Calculated properties

cubic Cs₂TeBr₆(111) on rhombohedral Bi₂Te₃(0001); r2SCAN+rVV10; interface separation energy 0.22 J m⁻²; shortest interfacial contact distance 3.78 Å; interface dipole Δ -0.16 eV
Cr(100)–single-layer h-BN interface; r2SCAN+rVV10; rigid work of separation 1.619 J m⁻²; interlayer distance 2.238 Å; contact work function 4.158 eV; vacuum level shift on adding the 2D layer -0.711 eV
P63/mmc Nb2AlC(0001) on Pnma BiF3(010); r2SCAN+rVV10 with HSE06 band edges (remark: this method failed a lab check: a barrier's change between two metals on one substrate); E_F − E_v at the interface 4.94 eV
crystalline HfZrN₂–HfO₂ interface, interfacial oxygen 2 nm⁻²; r2SCAN meta-GGA (remark: a learned potential made the glass; this method failed its lab check); effective work function 4.034 eV
interface between Hf₀.₉Y₀.₁O₁.₆₇N₀.₁₉ and 4H-SiC; dielectric-dependent PBE0 (remark: a learned potential made the glass); theoretical energy gap of the insulator 5.245 eV
rutile RuO₂(100) on cubic Fe₄N(110); r2SCAN+rVV10; interface separation energy 3.26 J m⁻²; shortest interfacial contact distance 1.82 Å
tetragonal TiGa₃(112) on monoclinic BiO₂(100); r2SCAN+rVV10; shortest interfacial contact distance 1.66 Å; interface dipole Δ -1.43 eV
P4/mmm TiAlN2(001) [rock salt (100)] on P4/nmm ThOTe(001); r2SCAN+rVV10 with HSE06 band edges (remark: this method failed a lab check: a barrier's change between two metals on one substrate); E_c − E_F at the interface -0.43 eV; E_F − E_v at the interface 0.97 eV
MoOs–Al₂O₃ interface; r2SCAN meta-GGA (remark: a learned potential made the glass; this method failed a lab check: effective work function on HfO₂); effective work function 4.189 eV
cubic RuAl(110)/orthorhombic GdAlO₃(100) interface; r2SCAN+rVV10 with HSE06 band edges (remark: this method failed a lab check: a barrier's change between two metals on one substrate; 4f levels left out); E_c − E_F at the interface 2.75 eV; E_F − E_v at the interface 4.09 eV
tetragonal BaHI(001)/tetragonal LaOF(001) heterojunction; r2SCAN+rVV10 with HSE06 band edges; VBO (BaHI − LaOF) 1.57 eV; CBO (BaHI − LaOF) -1.33 eV
crystalline Mo₃HfN₄–Al₂O₃ interface, interfacial oxygen 2 nm⁻²; r2SCAN meta-GGA (remark: a learned potential made the glass; this method failed its lab check); effective work function 4.606 eV